First-principles data

monoclinic Li4PbMnO6 [C2/c, no. 15] by r²SCAN+U → maximum local moment m_max 2.66 μB, magnetization 0.00 T, energy by which FM order is favored over the best competing order -6 meV per magnetic atom
monoclinic CaLaCrTiO6 [P2_1, no. 4] by r²SCAN+U → maximum local moment m_max 2.35 μB, magnetization 0.00 T, energy by which FM order is favored over the best competing order -55 meV per magnetic atom
cubic TaMn3 [Fm-3m, no. 225] by r2SCAN → maximum local moment m_max 3.83 μB, magnetization 0.23 T, absolute spin polarisation at the Fermi level 3 %, energy by which FM order is favored over the best competing order -61 meV per magnetic atom
orthorhombic YMoO3 [Pnma, no. 62] by r²SCAN+U+rVV10 → maximum local moment m_max 1.66 μB, magnetization 0.00 T, energy by which FM order is favored over the best competing order -64 meV per magnetic atom